Task: estimate the r2SCAN result for Pt$_{2}$PdNi$_{4}$ (R3m) (spins ferromagnetic).
Answer: electronic density of states near the Fermi level (within about 0.4 eV) 0.895 states/eV per atom, electron spin polarization in an energy window around E$_{F}$ -60.45 % and maximum atom-resolved spin moment 1.028 Bohr magnetons

Task: estimate the PBEsol result for Cr$_{3}$Hf$_{2}$Ta$_{3}$C$_{8}$ (P2/m).
Answer: electronic density of states near the Fermi level (within about 0.4 eV) 0.490 states/eV per atom, electron spin polarization in an energy window around E$_{F}$ 31.49 % and maximum atom-resolved spin moment 1.644 Bohr magnetons

Q: What does r2SCAN give for CuRh2Se4 (Fd-3m) (-2.25% biaxial strain in the (100) plane)?
A: The electronic density of states near the Fermi level (within about 0.4 eV) is 0.431 states/eV per atom, the ΔE vs. the undeformed cell is 7.628 meV atom⁻¹ and the average in-plane stress (σ$_{xx}$ + σ$_{yy}$)/2 (tensile > 0) is -2.891 GPa.

Task: estimate the r2SCAN result for Pt$_{2}$NiPdSe$_{8}$ (P-1).
Answer: electronic density of states near the Fermi level (within about 0.4 eV) 0.337 states/eV per atom

Q: What does vdW-DF2 give for ZnV$_{2}$O$_{4}$ (R3m) (no spin)?
A: The electronic density of states near the Fermi level (within about 0.4 eV) is 0.548 states/eV per atom.

Q: What does r2SCAN+rVV10 give for TaWMo$_{2}$Se$_{8}$ (P-6m2) (+1.5% biaxial strain in the (0001) plane)?
A: The electronic density of states near the Fermi level (within about 0.4 eV) is 0.196 states/eV per atom, the ΔE vs. the undeformed cell is 6.290 meV atom⁻¹ and the average in-plane stress (σ$_{xx}$ + σ$_{yy}$)/2 (tensile > 0) is 3.229 GPa.

Task: estimate the PBEsol result for RhNiSi3Ge (Cm) (remark: doubtful: the average over energy may be far from the value at the Fermi level itself, and can even change the other way).
Answer: electronic density of states near the Fermi level (within about 0.4 eV) 0.269 states/eV per atom

Q: What does LDA give for Pd$_{2}$CuSn (Pmmn)?
A: The electronic density of states near the Fermi level (within about 0.4 eV) is 0.384 states/eV per atom.